Relaxed structures from a DFT study of a regular Ga-O bond near the interface of amorphous SiO2 on β-Ga2O3(-201)

They can include metastable forms and reference structures, such as a clean host or a free molecule. Learned potentials proposed many of the starting structures, and made any amorphous part.

A reaction's end (FGa60HO156Si33), relaxed in r2SCAN:
251
Lattice="10.5862 0 0 0.3246 10.5813 0 0 0 27.0751" pbc="T T T"
Ga 4.099 6.846 0.298
Ga 7.999 0.597 0.38
Ga 10.265 2.892 0.644
Ga 1.765 4.762 0.685
O 9.789 1.107 0.838
O 3.518 5.167 0.821
O 5.826 7.178 0.891
O 8.05 9.396 0.885
O 1.431 3.026 1.111
O 8.972 6.547 1.053
O 2.072 0.327 1.224
Ga 6.377 8.842 1.324
O 10.769 8.885 1.262
O 6.939 1.644 1.408
O 6.296 4.475 1.447
O 3.033 8.003 1.376
O 4.116 2.377 1.47
O 5.135 10.112 1.524
O 9.068 3.866 1.563
O 0.832 5.981 1.674
Ga 4.56 4.088 2.207
Ga 0.157 0.074 2.281
Ga 5.316 1.212 2.342
Ga 7.442 3.24 2.305
Ga 6.585 6.104 2.317
Ga 9.037 8.45 2.26
Ga 2.477 2.093 2.405
Ga 1.48 7.543 2.428
Ga 3.528 9.605 2.424
Ga 9.694 5.46 2.538
O 7.206 7.991 2.966
O 0.793 1.521 3.311
O 1.71 9.309 3.326
O 9.526 10.046 3.252
O 2.982 3.678 3.392
O 7.952 5.304 3.44
O 5.079 5.674 3.373
O 10.044 7.279 3.409
O 3.49 0.742 3.458
O 5.782 2.872 3.45
O 6.369 0.089 3.626
O 8.536 2.271 3.643
O 0.137 4.372 3.72
O 4.545 8.527 3.667
O 2.322 6.525 3.779
Ga 8.036 0.597 4.161
Ga 10.229 2.677 4.197
Ga 1.846 4.811 4.236
Ga 4.048 6.863 4.26
Ga 6.203 9.033 4.255
Ga 1.533 9.41 5.223
Ga 3.406 0.927 5.304
Ga 5.583 3.075 5.259
Ga 7.764 5.218 5.285
Ga 9.926 7.31 5.279
O 1.019 7.757 5.842
O 3.21 9.826 5.833
O 5.09 1.399 5.863
O 7.275 3.545 5.852
O 9.456 5.636 5.878
O 0.041 0.03 5.992
O 7.883 0.707 6.035
O 6.566 6.41 6.001
O 8.711 8.503 5.969
O 2.247 2.135 6.07
O 10.086 2.804 6.064
O 4.423 4.248 6.069
O 1.668 4.904 6.095
O 3.837 7.016 6.097
O 6.008 9.155 6.072
Ga 9.379 10.027 7.02
Ga 6.09 0.349 7.109
Ga 0.688 1.548 7.072
Ga 8.292 2.451 7.056
Ga 2.883 3.659 7.114
Ga 10.495 4.536 7.104
Ga 5.042 5.781 7.093
Ga 2.068 6.655 7.076
Ga 7.188 7.913 7.091
Ga 4.22 8.786 7.107
O 9.49 1.206 8.063
O 6.773 1.869 8.15
O 3.261 5.402 8.112
O 0.522 6.072 8.123
O 5.434 7.535 8.077
O 2.663 8.188 8.089
O 7.609 9.666 8.061
O 4.844 10.345 8.089
O 1.09 3.302 8.151
O 8.94 3.936 8.161
O 10.396 8.944 8.237
O 1.688 0.473 8.307
O 6.085 4.711 8.31
O 8.24 6.801 8.268
O 3.911 2.6 8.365
Ga 9.923 7.272 8.824
Ga 3.368 0.928 8.95
Ga 7.765 5.14 8.9
Ga 1.5 9.378 8.854
Ga 5.591 3.048 8.952
Ga 9.323 1.341 9.896
Ga 5.237 7.673 9.939
Ga 7.401 9.816 9.93
Ga 0.931 3.417 10.028
Ga 3.099 5.519 9.964
O 6.97 8.079 10.367
O 9.118 10.257 10.405
O 4.79 5.971 10.468
O 0.384 1.764 10.576
O 2.611 3.87 10.607
O 4.093 8.918 10.574
O 5.929 0.404 10.709
O 1.987 6.759 10.747
O 9.786 7.313 10.678
O 1.275 9.419 10.686
O 3.112 1.135 10.761
O 5.597 3.234 10.809
O 7.638 5.202 10.771
O 10.334 4.575 10.913
O 8.3 2.31 11.215
Ga 7.937 7.055 11.608
Ga 10.177 9.169 11.607
Ga 0.454 6.181 11.684
Ga 2.661 8.355 11.713
Ga 5.717 4.907 11.779
Ga 1.464 0.676 11.886
Ga 6.399 1.82 11.934
Ga 4.632 10.432 11.863
Ga 3.522 2.774 11.994
Ga 8.747 4.144 11.97
O 8.611 8.656 12.48
O 10.367 0.156 12.648
O 6.356 6.422 12.639
O 4.739 1.548 12.745
O 2.929 9.982 12.662
Ga 9.11 1.413 12.846
O 4.183 4.387 12.829
O 0.669 7.857 12.824
O 5.725 9.214 12.826
O 1.909 2.287 12.918
O 8.954 5.952 12.935
O 1.387 5.146 13.003
O 3.619 7.261 12.975
O 7.468 0.755 13.249
O 6.969 3.667 13.168
O 9.664 3.097 13.332
Ga 3.07 5.657 13.546
Ga 7.382 9.54 13.529
Ga 0.823 3.522 13.723
Ga 5.356 7.623 13.671
Si 8.372 6.584 14.402
O 7.327 7.843 14.51
Si 0.522 7.882 14.455
Si 6.977 3.863 14.814
O 9.732 7.241 15.038
O 0.848 9.378 14.95
F 6.029 10.343 15.012
O 1.626 6.858 15.054
O 7.781 5.249 15.157
O 0.741 4.174 15.443
O 4.798 7.341 15.385
O 7.644 2.545 15.542
O 5.487 3.958 15.495
O 3.138 5.164 15.633
O 9.238 0.377 15.677
H 6.087 0.09 15.852
Si 1.495 5.492 15.937
Si 0.487 10.431 16.11
O 1.139 1.142 16.312
Si 8.147 1.314 16.441
O 3.222 2.798 16.447
Si 4.167 4.104 16.396
Si 4.845 8.098 16.761
O 3.904 9.44 16.888
O 6.854 0.427 17.011
O 6.372 8.55 17.193
Si 2.096 2.02 17.314
O 0.954 5.927 17.376
O 0.529 9.55 17.454
O 8.938 1.751 17.759
O 4.478 4.602 17.915
O 4.247 7.178 17.98
Si 6.737 9.811 18.116
O 8.084 4.153 18.191
O 2.992 1.089 18.268
O 1.254 2.968 18.332
Si 3.794 10.149 18.349
O 9.142 6.443 18.686
Si 4.866 5.936 18.79
O 6.47 6.156 18.784
Si 10.764 6.28 18.752
Si 8.444 2.757 18.909
O 5.346 10.17 18.909
Si 1.004 9.211 18.961
Si 7.893 5.492 19.089
O 8 9.552 19.083
O 2.587 9.45 19.194
O 0.753 7.663 19.307
O 7.074 2.203 19.586
Si 0.612 3.468 19.746
O 0.532 5.08 19.758
O 9.7 2.868 19.91
O 10.571 10.116 19.856
O 4.309 5.919 20.311
Si 9.034 9.825 20.316
O 7.888 5.009 20.632
O 8.153 0.495 21.146
Si 6.969 1.577 21.092
O 1.419 3.069 21.061
O 5.536 0.878 21.337
O 9.12 8.572 21.335
O 3.348 10.306 21.736
Si 4.397 5.62 21.922
Si 7.306 4.391 22.019
O 7.345 2.773 22.102
Si 4.159 0.845 22.189
O 3.577 2.332 22.151
O 5.739 4.75 22.158
Si 2.36 3.358 22.339
O 3.037 4.825 22.33
O 0.91 8.805 22.543
Si 9.851 8.677 22.789
Si 2.186 9.8 22.822
O 4.524 6.91 22.898
O 8.286 4.962 23.157
O 1.201 0.61 23.281
O 9.313 10.039 23.5
O 9.338 7.375 23.602
O 4.534 0.569 23.736
O 1.506 3.11 23.72
O 3.077 9.212 24.029
Si 8.278 6.247 24.138
O 6.737 6.659 24.241
Si 0.957 1.735 24.395
Si 5.229 7.211 24.365
O 5.553 8.794 24.613
Si 4.417 9.912 24.658
O 9.967 1.619 24.764
Si 9.024 0.267 24.901
O 8.713 5.807 25.611
O 4.285 6.716 25.564
O 7.699 0.751 25.656
O 1.723 1.422 25.801
O 9.928 9.699 25.909
O 4.102 10.441 26.153
O 0.237 7.228 26.299
O 1.804 9.377 26.32
Si 2.274 0.159 26.674
O 10.712 4.63 26.7
Si 0.376 8.777 26.689
Si 9.794 6.039 26.768

A reaction's end (FGa60HO156Si33), relaxed in r2SCAN:
251
Lattice="10.5862 0 0 0.3246 10.5813 0 0 0 27.0751" pbc="T T T"
Ga 4.104 6.86 0.296
Ga 8.003 0.615 0.375
Ga 10.273 2.91 0.64
Ga 1.768 4.783 0.69
O 9.791 1.128 0.842
O 3.521 5.188 0.84
O 5.83 7.199 0.892
O 8.056 9.417 0.895
O 1.437 3.045 1.116
O 8.969 6.556 1.055
O 2.079 0.338 1.213
Ga 6.382 8.863 1.32
O 10.773 8.895 1.267
O 6.949 1.665 1.409
O 3.042 8.019 1.381
O 4.122 2.403 1.472
O 6.301 4.5 1.451
O 5.141 10.136 1.517
O 9.079 3.883 1.571
O 0.841 5.998 1.687
Ga 4.565 4.113 2.21
Ga 0.163 0.096 2.275
Ga 5.323 1.236 2.335
Ga 7.449 3.263 2.302
Ga 6.592 6.129 2.319
Ga 9.042 8.474 2.267
Ga 2.483 2.116 2.404
Ga 1.487 7.566 2.428
Ga 3.533 9.629 2.412
Ga 9.701 5.482 2.54
O 7.208 8.016 2.971
O 0.799 1.542 3.312
O 1.716 9.333 3.324
O 9.534 10.071 3.256
O 5.788 2.899 3.448
O 2.988 3.701 3.402
O 7.96 5.332 3.443
O 5.088 5.701 3.383
O 10.049 7.304 3.416
O 3.494 0.766 3.453
O 6.371 0.118 3.628
O 8.539 2.299 3.648
O 0.141 4.4 3.733
O 4.546 8.559 3.671
O 2.327 6.557 3.791
Ga 8.04 0.624 4.156
Ga 10.236 2.702 4.194
Ga 1.853 4.839 4.24
Ga 4.054 6.893 4.263
Ga 6.205 9.062 4.254
Ga 1.548 9.441 5.216
Ga 3.414 0.962 5.296
Ga 5.587 3.113 5.253
Ga 7.772 5.254 5.285
Ga 9.94 7.342 5.282
O 3.218 9.865 5.839
O 5.095 1.438 5.862
O 7.277 3.583 5.851
O 9.46 5.675 5.89
O 1.029 7.796 5.857
O 0.055 0.06 5.989
O 7.89 0.739 6.032
O 6.581 6.451 6.008
O 8.726 8.536 5.978
O 2.256 2.173 6.063
O 10.092 2.838 6.064
O 4.431 4.289 6.068
O 1.675 4.947 6.105
O 3.85 7.061 6.106
O 6.021 9.192 6.075
Ga 8.3 2.49 7.047
Ga 9.393 10.062 7.011
Ga 6.099 0.388 7.101
Ga 0.702 1.582 7.058
Ga 2.89 3.699 7.108
Ga 10.501 4.579 7.11
Ga 5.051 5.824 7.089
Ga 2.075 6.698 7.093
Ga 7.203 7.953 7.092
Ga 4.232 8.828 7.111
O 9.504 1.232 8.047
O 6.78 1.907 8.144
O 1.1 3.338 8.145
O 3.277 5.444 8.118
O 0.521 6.123 8.133
O 5.457 7.581 8.09
O 2.679 8.234 8.107
O 7.623 9.711 8.067
O 4.854 10.384 8.09
O 8.941 3.979 8.155
O 1.694 0.518 8.313
O 6.096 4.76 8.301
O 8.242 6.859 8.3
O 10.396 8.992 8.26
O 3.915 2.64 8.358
Ga 5.597 3.097 8.928
Ga 7.771 5.185 8.901
Ga 9.927 7.322 8.854
Ga 1.505 9.423 8.859
Ga 3.381 0.968 8.952
Ga 9.355 1.368 9.866
Ga 5.287 7.709 9.947
Ga 7.411 9.887 9.923
Ga 0.961 3.448 10.016
Ga 3.142 5.558 9.972
O 6.995 8.168 10.442
O 4.828 6.016 10.487
O 9.126 10.301 10.459
O 0.403 1.801 10.589
O 2.636 3.909 10.605
O 4.174 8.955 10.636
O 5.913 0.449 10.703
O 2.014 6.814 10.711
O 9.786 7.383 10.724
O 1.288 9.454 10.7
O 3.121 1.168 10.761
O 5.595 3.313 10.781
O 10.367 4.652 10.84
O 7.644 5.283 10.775
O 8.352 2.43 11.083
Ga 0.507 6.216 11.657
Ga 7.953 7.111 11.666
Ga 2.682 8.405 11.69
Ga 10.184 9.196 11.666
Ga 5.741 4.963 11.829
Ga 1.494 0.704 11.888
Ga 6.393 1.937 11.87
Ga 8.793 4.188 11.872
Ga 4.659 10.495 11.887
Ga 3.526 2.837 12.008
O 8.629 8.662 12.645
O 10.397 0.188 12.669
Ga 9.181 1.503 12.726
O 4.753 1.617 12.735
O 6.37 6.527 12.663
O 2.959 10.015 12.669
O 4.185 4.457 12.844
O 0.684 7.847 12.838
O 1.924 2.315 12.917
O 8.963 5.924 12.933
O 3.61 7.294 12.939
O 7.515 0.902 12.991
O 1.41 5.159 12.964
O 6.932 3.68 13.119
O 5.734 9.373 13.087
O 9.687 3.169 13.26
Ga 7.458 9.772 13.477
Ga 3.061 5.71 13.601
Ga 5.296 7.689 13.635
Ga 0.84 3.552 13.713
Si 8.53 6.319 14.484
Si 0.598 7.813 14.474
O 7.422 7.539 14.744
Si 6.985 3.686 14.794
O 1.748 6.784 15.017
O 0.91 9.291 14.987
O 9.867 7.047 15.075
O 7.957 4.968 15.172
F 7.351 10.273 15.222
O 4.789 7.339 15.341
O 7.51 2.286 15.408
O 0.763 4.167 15.432
O 5.522 3.936 15.496
O 9.276 0.247 15.685
O 3.181 5.087 15.693
H 7.289 7.811 15.677
Si 1.554 5.444 15.968
Si 0.49 10.347 16.148
Si 7.94 1 16.34
O 1.197 1.014 16.373
O 3.276 2.685 16.441
Si 4.21 4 16.421
Si 4.789 8.036 16.758
O 3.839 9.355 16.917
O 6.343 8.473 17.131
Si 2.166 1.909 17.338
O 6.753 0.432 17.359
O 0.985 5.935 17.369
O 0.496 9.414 17.463
O 8.837 1.693 17.555
O 4.513 4.486 17.945
O 4.223 7.052 17.928
O 8.056 4.095 18.141
Si 6.668 9.695 18.179
O 3.063 1.001 18.317
O 1.34 2.904 18.321
Si 3.749 10.027 18.407
O 9.127 6.37 18.626
Si 10.743 6.211 18.743
Si 8.416 2.642 18.754
Si 4.873 5.851 18.782
O 6.47 6.103 18.77
Si 0.929 9.118 18.986
O 5.26 9.872 19.012
Si 7.889 5.411 19.062
O 7.901 9.283 19.153
O 2.504 9.384 19.228
O 0.71 7.572 19.366
O 7.077 2.175 19.554
Si 0.59 3.368 19.693
O 0.487 4.978 19.706
O 9.696 2.728 19.751
O 10.471 10.018 19.847
O 4.309 5.876 20.299
Si 8.943 9.696 20.327
O 7.902 4.958 20.614
Si 6.949 1.545 21.041
O 8.06 0.39 21.12
O 1.348 3.013 21.058
O 5.483 0.896 21.272
O 9.086 8.484 21.388
O 3.314 10.278 21.724
Si 4.39 5.566 21.908
Si 7.308 4.338 21.995
O 7.352 2.72 22.075
O 5.736 4.698 22.136
Si 4.134 0.82 22.154
O 3.525 2.295 22.151
Si 2.313 3.327 22.312
O 3.013 4.785 22.292
O 0.889 8.776 22.562
Si 9.833 8.635 22.819
Si 2.165 9.775 22.82
O 4.513 6.849 22.9
O 8.268 4.928 23.147
O 1.185 0.583 23.293
O 9.294 10.008 23.513
O 4.544 0.524 23.691
O 1.47 3.099 23.707
O 9.333 7.34 23.656
O 3.067 9.186 24.02
Si 8.261 6.202 24.144
O 6.721 6.617 24.258
Si 0.933 1.724 24.386
Si 5.214 7.173 24.361
O 5.536 8.757 24.608
Si 4.411 9.888 24.633
O 9.942 1.614 24.752
Si 9.004 0.261 24.896
O 8.695 5.758 25.622
O 4.268 6.692 25.567
O 7.682 0.748 25.657
O 1.696 1.421 25.8
O 9.924 9.72 25.927
O 4.093 10.444 26.123
O 10.798 7.235 26.297
O 1.803 9.369 26.322
Si 2.27 0.159 26.658
O 10.72 4.644 26.708
Si 0.368 8.783 26.69
Si 9.777 6.04 26.764

A reaction's end (FGa60HO156Si33), relaxed in r2SCAN:
251
Lattice="10.5862 0 0 0.3246 10.5813 0 0 0 27.0751" pbc="T T T"
Ga 4.092 6.829 0.309
Ga 7.988 0.593 0.374
Ga 10.259 2.891 0.643
Ga 1.755 4.763 0.688
O 9.777 1.107 0.832
O 3.508 5.161 0.854
O 5.819 7.174 0.894
O 8.046 9.393 0.89
O 1.421 3.031 1.123
O 8.966 6.547 1.054
O 2.061 0.334 1.217
Ga 6.372 8.839 1.319
O 10.762 8.889 1.258
O 6.936 1.643 1.407
O 3.028 8.002 1.374
O 4.112 2.378 1.472
O 6.293 4.476 1.453
O 5.128 10.113 1.506
O 9.065 3.866 1.568
O 0.826 5.984 1.677
Ga 4.557 4.086 2.216
Ga 0.15 0.077 2.275
Ga 5.312 1.211 2.336
Ga 7.44 3.238 2.304
Ga 6.584 6.105 2.322
Ga 9.033 8.452 2.262
Ga 2.473 2.093 2.406
Ga 1.475 7.546 2.429
Ga 3.524 9.607 2.411
Ga 9.691 5.462 2.538
O 7.201 7.993 2.969
O 0.789 1.52 3.312
O 1.709 9.312 3.323
O 9.523 10.049 3.255
O 2.983 3.672 3.404
O 7.954 5.311 3.445
O 5.081 5.675 3.383
O 10.045 7.285 3.412
O 3.49 0.74 3.454
O 5.782 2.871 3.452
O 6.365 0.092 3.625
O 8.533 2.273 3.646
O 0.135 4.376 3.724
O 4.541 8.534 3.664
O 2.322 6.529 3.779
Ga 8.032 0.6 4.162
Ga 10.228 2.679 4.195
Ga 1.847 4.813 4.233
Ga 4.047 6.869 4.259
Ga 6.198 9.037 4.256
Ga 1.543 9.422 5.219
Ga 3.414 0.936 5.3
Ga 5.592 3.082 5.26
Ga 7.771 5.227 5.289
Ga 9.935 7.322 5.281
O 1.03 7.77 5.846
O 3.218 9.837 5.84
O 5.096 1.407 5.869
O 7.283 3.553 5.857
O 9.463 5.649 5.884
O 0.051 0.041 5.994
O 7.888 0.716 6.039
O 6.578 6.422 6.008
O 8.721 8.514 5.977
O 2.256 2.146 6.063
O 10.093 2.813 6.063
O 4.435 4.259 6.066
O 1.678 4.915 6.092
O 3.849 7.03 6.099
O 6.014 9.166 6.077
Ga 9.389 10.041 7.023
Ga 6.097 0.361 7.117
Ga 0.7 1.561 7.069
Ga 8.301 2.459 7.061
Ga 2.894 3.669 7.106
Ga 10.509 4.545 7.098
Ga 5.052 5.792 7.092
Ga 2.084 6.667 7.074
Ga 7.199 7.926 7.095
Ga 4.235 8.801 7.112
O 9.501 1.219 8.067
O 1.105 3.314 8.144
O 3.276 5.412 8.106
O 0.539 6.08 8.118
O 5.449 7.55 8.086
O 2.686 8.199 8.102
O 7.616 9.679 8.071
O 4.858 10.354 8.112
O 6.78 1.876 8.165
O 8.954 3.946 8.161
O 10.412 8.955 8.233
O 1.705 0.491 8.304
O 6.1 4.72 8.303
O 8.249 6.819 8.28
O 3.92 2.612 8.361
Ga 9.942 7.281 8.814
Ga 1.515 9.396 8.841
Ga 7.777 5.149 8.893
Ga 3.379 0.946 8.964
Ga 5.597 3.065 8.954
Ga 9.344 1.356 9.906
Ga 5.267 7.679 9.95
Ga 7.423 9.834 9.94
Ga 0.955 3.429 10.019
Ga 3.123 5.532 9.958
O 6.991 8.103 10.399
O 9.149 10.263 10.388
O 4.817 5.973 10.451
O 0.411 1.778 10.567
O 2.631 3.886 10.602
O 2.029 6.779 10.743
O 9.828 7.32 10.667
O 4.181 8.925 10.677
O 1.321 9.443 10.674
O 5.974 0.38 10.814
O 3.145 1.152 10.777
O 5.595 3.243 10.81
O 7.656 5.203 10.764
O 10.362 4.586 10.906
O 8.318 2.304 11.238
Ga 7.978 7.042 11.597
Ga 10.226 9.186 11.576
Ga 0.495 6.191 11.671
Ga 2.686 8.375 11.74
Ga 5.727 4.927 11.781
Ga 1.488 0.706 11.888
Ga 4.662 10.459 11.944
Ga 6.414 1.863 11.978
Ga 3.539 2.807 11.999
Ga 8.778 4.152 11.961
O 8.663 8.656 12.441
O 10.382 0.172 12.632
O 6.359 6.473 12.605
O 2.938 10.013 12.683
O 4.75 1.593 12.783
O 4.19 4.427 12.833
O 0.756 7.887 12.793
Ga 9.126 1.421 12.886
O 1.921 2.318 12.916
O 8.971 5.956 12.914
O 1.412 5.177 13.009
O 3.655 7.294 13.006
O 6.947 3.646 13.126
O 5.697 9.383 13.174
O 7.488 0.753 13.325
O 9.681 3.115 13.333
Ga 7.482 9.522 13.498
Ga 3.09 5.694 13.586
Ga 0.839 3.554 13.726
Ga 5.394 7.639 13.703
Si 8.423 6.573 14.424
Si 0.598 7.907 14.424
O 7.374 7.847 14.484
Si 6.97 3.844 14.78
O 9.814 7.243 14.94
O 0.89 9.404 14.927
O 7.805 5.204 15.066
O 1.682 6.886 15.072
O 0.753 4.205 15.442
O 4.833 7.267 15.408
O 7.641 2.538 15.491
O 5.491 3.981 15.471
O 9.255 0.387 15.646
O 3.143 5.186 15.681
Si 1.494 5.52 15.964
Si 0.499 10.447 16.087
O 1.155 1.157 16.274
Si 8.112 1.293 16.393
O 3.244 2.815 16.422
Si 4.191 4.119 16.404
F 8.187 6.986 16.833
Si 4.788 8.057 16.764
O 6.852 0.397 16.914
H 7.437 7.591 16.889
O 3.867 9.404 16.855
O 6.334 8.548 17.139
Si 2.114 2.03 17.272
O 0.884 5.946 17.379
O 0.544 9.561 17.43
O 8.903 1.787 17.703
O 4.54 4.603 17.922
O 4.242 7.164 18.016
Si 6.732 9.862 18.024
O 3.021 1.098 18.21
O 8.049 4.204 18.193
O 1.275 2.956 18.304
Si 3.789 10.155 18.306
Si 4.89 5.929 18.829
Si 0.241 6.261 18.841
O 5.345 10.166 18.835
Si 8.435 2.788 18.864
O 6.485 6.219 18.863
Si 1.004 9.223 18.943
O 9.225 6.37 19.027
O 7.975 9.527 19.011
Si 7.886 5.489 19.173
O 2.584 9.495 19.176
O 0.823 7.673 19.311
O 7.084 2.212 19.566
Si 0.659 3.449 19.729
O 9.71 2.936 19.846
O 0.749 5.06 19.783
O 10.534 10.101 19.822
O 4.315 5.872 20.341
Si 8.992 9.792 20.264
O 7.767 4.916 20.68
O 1.419 2.956 21.047
O 8.085 0.444 21.105
Si 6.926 1.552 21.05
O 5.461 0.893 21.244
O 9.091 8.55 21.296
O 3.294 10.301 21.728
Si 4.353 5.57 21.955
O 7.285 2.694 22.127
Si 7.229 4.312 22.077
Si 4.135 0.814 22.172
O 5.663 4.67 22.25
O 3.547 2.298 22.256
Si 2.313 3.315 22.345
O 2.97 4.792 22.316
O 0.868 8.791 22.537
Si 9.805 8.647 22.758
Si 2.147 9.782 22.821
O 4.48 6.866 22.926
O 8.229 4.89 23.198
O 1.167 0.582 23.31
O 9.248 9.993 23.488
O 9.297 7.328 23.555
O 4.603 0.458 23.674
O 1.419 3.099 23.708
O 3.056 9.188 24.014
Si 8.245 6.211 24.132
O 6.708 6.636 24.24
Si 0.884 1.725 24.393
Si 5.19 7.154 24.393
Si 4.396 9.881 24.65
O 9.89 1.599 24.73
O 5.494 8.728 24.71
Si 8.97 0.234 24.882
O 8.699 5.81 25.613
O 4.253 6.622 25.582
O 7.652 0.706 25.655
O 1.631 1.44 25.818
O 9.916 9.692 25.895
O 4.06 10.505 26.106
O 0.229 7.227 26.296
O 1.794 9.381 26.317
Si 2.238 0.181 26.661
O 10.704 4.631 26.701
Si 0.365 8.778 26.683
Si 9.782 6.04 26.765
